r2SCAN meta-GGA predicts that a Ga atom (bonded to 4 O at 1.78 to 1.97 Å) in low-density a-InGaZnO4 (ρ = 4.75 g/cm³) (melt-quench model no. 1, without defects) (remark: such values missed their lab check; a learned potential made the glass) has a ⁷¹Ga NMR quadrupolar coupling parameter C_Q of 27.2 MHz and an EFG tensor asymmetry of 0.82.
HSE06 on r²SCAN geometries gives a Ga atom (bonded to 4 O; 3.22 Å from the defect) at interstitial H (charge -1; as H on metal; nearest metals Ga at 1.6 Å, Ga at 2.4 Å, Ga at 2.9 Å, Ga at 3.0 Å and Zn at 3.1 Å) in amorphous gallium-zinc oxide (5:1 Ga:Zn) (remark: such values missed their lab check; a learned potential made the glass; usually not the lowest form at this charge; the sign means little, as η is near 1) a ⁷¹Ga NMR quadrupolar coupling parameter C_Q of 16.1 MHz.
HSE06 on r²SCAN geometries gives a Ga atom (with a share of the trapped electrons; neighbours O at 1.82, 1.85 and 1.91 Å; nearest metal Zn at 2.59 Å; 1.65 Å from the defect) at an O vacancy (charge 0; the missing O was bonded to 2 Ga and 2 Zn; nearest metals Ga at 1.4 Å, Ga at 1.6 Å, Zn at 2.1 Å, Zn at 2.5 Å and Zn at 3.3 Å) in amorphous In-Ga-Zn oxide (In:Ga:Zn = 1:3:6) (remark: such values missed their lab check; a learned potential made the glass) a ⁷¹Ga NMR quadrupolar coupling parameter C_Q of 16.2 MHz and an EFG tensor asymmetry of 0.14.
LAK on r²SCAN geometries predicts that a Ga atom (bonded to 5 O; to 4 O without the defect; 2.54 Å from the defect) at interstitial H (charge -1; as a hydroxyl; nearest metals Ga at 2.5 Å, In at 2.7 Å, Ga at 2.8 Å, In at 3.1 Å and Ga at 3.3 Å) in amorphous indium-gallium oxide (1:1 In:Ga) (remark: such values missed their lab check; a learned potential made the glass; it may ionize in a larger cell; metals trap two of the electrons, and in HSE06 such forms are almost never as stable as charge +1; includes a lasting rearrangement of the glass) has a ⁷¹Ga NMR quadrupolar coupling parameter C_Q of -16.6 MHz.
r2SCAN meta-GGA gives a Ga atom (bonded to 5 O; 3.01 Å from the defect) at interstitial H (charge -1; as H on metal; nearest metals Zn at 1.8 Å, In at 1.9 Å, Zn at 2.9 Å, Ga at 3.0 Å and Zn at 3.2 Å) in a-In–Ga–Zn–O with cation ratio In:Ga:Zn = 1:1:2 (remark: such values missed their lab check; a learned potential made the glass; usually not the lowest form at this charge) a ⁷¹Ga NMR quadrupolar coupling parameter C_Q of 24.4 MHz and an EFG tensor asymmetry of 0.45.
LAK on r²SCAN geometries gives a Ga atom (bonded to 4 O; 3.68 Å from the defect) at an O vacancy (charge 0; the missing O was bonded to 1 In, 1 Ga and 1 Zn; nearest metals Ga at 1.5 Å, In at 1.7 Å, Zn at 2.0 Å, Ga at 3.1 Å and Zn at 3.5 Å) in a-In–Ga–Zn–O with cation ratio In:Ga:Zn = 2:1:1 (remark: such values missed their lab check; a learned potential made the glass; the sign means little, as η is near 1) a ⁷¹Ga NMR quadrupolar coupling parameter C_Q of 16.3 MHz.
r²SCAN with semicore states gives a Ga atom (bonded to 4 O at 1.79 to 1.91 Å) in a-In–Ga–Zn–O with cation ratio In:Ga:Zn = 2:1:2 (melt-quench model no. 3, without defects) (remark: such values missed their lab check; a learned potential made the glass) a ⁷¹Ga NMR quadrupolar coupling parameter C_Q of -27.4 MHz.
r2SCAN meta-GGA predicts that a Ga atom (bonded to 4 O; 3.19 Å from the defect) at an O vacancy (charge 0; the missing O was bonded to 3 Ga; nearest metals Ga at 1.4 Å, Ga at 1.5 Å, Ga at 2.3 Å, Ga at 3.2 Å and Ga at 3.6 Å) in amorphous Ga2O3 (remark: such values missed their lab check; a learned potential made the glass) has a ⁷¹Ga NMR quadrupolar coupling parameter C_Q of -10.0 MHz and an EFG tensor asymmetry of 0.68.
HSE06 on r²SCAN geometries gives a Ga atom (bonded to 4 O; 3.38 Å from the defect) at an O vacancy holding two H (charge 0; as two H on metals; the missing O was bonded to 1 In and 2 Ga; nearest metals Ga at 1.8 Å, In at 2.1 Å, Ga at 2.5 Å, Zn at 3.3 Å and Ga at 3.4 Å) in a-In–Ga–Zn–O with cation ratio In:Ga:Zn = 2:3:1 (remark: such values missed their lab check; a learned potential made the glass; the sign means little, as η is near 1) a ⁷¹Ga NMR quadrupolar coupling parameter C_Q of 11.2 MHz.
HSE06 on r²SCAN geometries predicts that a Ga atom (bonded to 4 O; 3.71 Å from the defect) at interstitial H (charge -1; as a hydroxyl; nearest metals In at 2.6 Å, Ga at 2.6 Å, In at 2.6 Å, Ga at 2.9 Å and Ga at 3.3 Å) in a-In–Ga–Zn–O with cation ratio In:Ga:Zn = 1:2:1 (remark: such values missed their lab check; a learned potential made the glass; metals trap two of the electrons, and in HSE06 such forms are almost never as stable as charge +1; includes a lasting rearrangement of the glass) has a ⁷¹Ga NMR quadrupolar coupling parameter C_Q of -17.3 MHz.
LAK on r²SCAN geometries predicts that a Ga atom (bonded to 5 O at 1.85 to 2.03 Å) in a-In–Ga–Zn–O with cation ratio In:Ga:Zn = 1:3:2 (melt-quench model no. 7, without defects) (remark: such values missed their lab check; a learned potential made the glass) has a ⁷¹Ga NMR quadrupolar coupling parameter C_Q of 5.1 MHz.
r²SCAN with semicore states gives a Ga atom (bonded to 4 O at 1.82 to 1.93 Å) in a-In–Ga–Zn–O with cation ratio In:Ga:Zn = 5:1:6 (melt-quench model no. 1, without defects) (remark: such values missed their lab check; a learned potential made the glass) a ⁷¹Ga NMR quadrupolar coupling parameter C_Q of 19.4 MHz.
r²SCAN with semicore states gives a Ga atom (bonded to 4 O at 1.82 to 1.88 Å) in a-In–Ga–Zn–O with cation ratio In:Ga:Zn = 4:2:3 (melt-quench model no. 3, without defects) (remark: such values missed their lab check; a learned potential made the glass) a ⁷¹Ga NMR quadrupolar coupling parameter C_Q of 15.6 MHz.